DFT results

hydroxylated α-Al2O3(0001) surface with 15.3 bridging OH groups per nm², surface Al atom (bonded to 6 O, and to Al of the adsorbate; 3.1 Å below the adsorbate-free surface's top heavy atom) beside the adsorbed product of the step O-H* + (O)2AlCl* → (O)3Al* + HCl (earlier: AlCl3 monomer binds at O-H and loses Cl as HCl, then the grafted group loses Cl as HCl to another O-H), at a coverage of 0.73/nm²; HSE06 ΔSCF on r2SCAN+rVV10 geometries (remark: its lab check passed, but had no case like this; the product may have lower forms); EB(Al 2p3/2) − EB(substrate Al 2p3/2): 0.10 eV